Calculated properties

DFT-r2SCAN predicts that NiS<sub>4</sub>V<sub>2</sub> in Fd-3m, cubic has a Ni 3d orbital occupancy per atom of 8.6, a centre of gravity of the occupied Ni 3d states with respect to the Fermi energy of -2.08 eV, a V 3d orbital occupancy per atom of 3.7, a centre of gravity of the occupied V 3d states with respect to the Fermi energy of -2.32 eV, a S 3p orbital occupancy per atom of 4.7 and a centre of gravity of the occupied S 3p states with respect to the Fermi energy of -3.96 eV.

DFT-r2SCAN gives AgF<sub>5</sub>PdRb in Imma, orthorhombic a F 2p orbital occupancy per atom of 5.6 and a centre of gravity of the occupied F 2p states with respect to the Fermi energy of -3.92 eV.

r2SCAN+U predicts that LaNi<sub>2</sub>O<sub>8</sub>Sr<sub>3</sub> in Amm2, orthorhombic has an O 2p orbital occupancy per atom of 5.1 and a centre of gravity of the occupied O 2p states with respect to the Fermi energy of -2.13 eV.

DFT-r2SCAN predicts that hexagonal AlCe<sub>3</sub> has a Ce 5d orbital occupancy per atom of 2.4, a centre of gravity of the occupied Ce 5d states with respect to the Fermi energy of -1.33 eV, a Ce 4f orbital occupancy per atom of 1.1, a centre of gravity of the occupied Ce 4f states with respect to the Fermi energy of -0.42 eV, an Al 3p orbital occupancy per atom of 1.8 and a centre of gravity of the occupied Al 3p states with respect to the Fermi energy of -1.47 eV.

DFT-r2SCAN gives Ti3P-type GeLa<sub>3</sub> a La 5d orbital occupancy per atom of 2.2, a centre of gravity of the occupied La 5d states with respect to the Fermi energy of -1.22 eV, a La 4f orbital occupancy per atom of 0.1, a centre of gravity of the occupied La 4f states with respect to the Fermi energy of -0.92 eV, a Ge 4s orbital occupancy per atom of 1.4 and a centre of gravity of the occupied Ge 4s states with respect to the Fermi energy of -7.81 eV.

DFT-r2SCAN predicts that Ga<sub>5</sub>HfPt in P4/mmm, tetragonal has a Hf 5d orbital occupancy per atom of 3.3, a centre of gravity of the occupied Hf 5d states with respect to the Fermi energy of -3.32 eV, a Pt 5d orbital occupancy per atom of 8.9, a centre of gravity of the occupied Pt 5d states with respect to the Fermi energy of -4.84 eV, a Ga 4s orbital occupancy per atom of 1.1 and a centre of gravity of the occupied Ga 4s states with respect to the Fermi energy of -7.18 eV.

DFT-r2SCAN predicts that AuBi<sub>2</sub>O<sub>6</sub>Pd in P2<sub>1</sub>/c, monoclinic has an Au 5d orbital occupancy per atom of 8.9, a gold 5d band centre (filled states only, valence band top at zero) of -4.61 eV, an O 2p orbital occupancy per atom of 4.9 and an oxygen 2p band centre (filled states only, valence band top at zero) of -3.78 eV.

DFT-r2SCAN gives MgO<sub>4</sub>Se in Pnma, orthorhombic a Se 4p orbital occupancy per atom of 1.4, a selenium 4p band centre (filled states only, valence band top at zero) of -5.40 eV, an O 2p orbital occupancy per atom of 5.0 and an oxygen 2p band centre (filled states only, valence band top at zero) of -2.23 eV.

r2SCAN+rVV10 gives AuGa<sub>5</sub>Te<sub>8</sub> in P-42m, tetragonal an Au 5d orbital occupancy per atom of 9.8, a gold 5d band centre (filled states only, valence band top at zero) of -3.80 eV, a Ga 4s orbital occupancy per atom of 1.2, a gallium 4s band centre (filled states only, valence band top at zero) of -7.47 eV, a Ga 4p orbital occupancy per atom of 1.9 and a Te 5s orbital occupancy per atom of 1.7.

DFT-r2SCAN predicts that MgTi2CoIr2Al2 in P-4m2 has a Ti 3d orbital occupancy per atom of 3.0, a centre of gravity of the occupied Ti 3d states with respect to the Fermi energy of -2.26 eV, a Co 3d orbital occupancy per atom of 7.8, a centre of gravity of the occupied Co 3d states with respect to the Fermi energy of -2.25 eV, an Ir 5d orbital occupancy per atom of 8.1 and a centre of gravity of the occupied Ir 5d states with respect to the Fermi energy of -3.34 eV.

r2SCAN+U gives Ni<sub>2</sub>O<sub>7</sub>Sc<sub>2</sub> in Fd-3m, cubic a Ni 3d orbital occupancy per atom of 7.9, a nickel 3d band centre (filled states only, valence band top at zero) of -3.61 eV, a Sc 3d orbital occupancy per atom of 1.1, a scandium 3d band centre (filled states only, valence band top at zero) of -2.97 eV, an O 2p orbital occupancy per atom of 4.9 and an oxygen 2p band centre (filled states only, valence band top at zero) of -2.79 eV.

r2SCAN+rVV10 predicts that Br<sub>6</sub>EuU in C2/c, monoclinic has a Br 4p orbital occupancy per atom of 5.3 and a centre of gravity of the occupied Br 4p states with respect to the Fermi energy of -3.30 eV.